DFT results

At the r2SCAN+rVV10 level, tetragonal (P42/nmc) Hf0.5Zr0.5O2 with Y on 6.25% of the cation sites and compensating vacancies on 1.56% of the O sites (clamped to the polar phase's (111) plane at -1% biaxial strain, in its own lowest orientation, one quasi-random Hf15Zr15Y2O63 cell) shows a mean Bader charge of Y of 2.26 e, a mean Bader charge of Hf of 2.73 e, a mean Bader charge of Zr of 2.69 e and a mean Bader charge of O of -1.36 e. According to r2SCAN+rVV10, tetragonal (P42/nmc) ZrO2 with Y on 6.25% of the cation sites and compensating vacancies on 1.56% of the O sites (clamped to the polar phase's (001) plane at -2% biaxial strain, in its own lowest orientation, one quasi-random Zr30Y2O63 cell) has a mean Bader charge of Y of 2.26 e, a mean Bader charge of Zr of 2.69 e and a mean Bader charge of O of -1.35 e.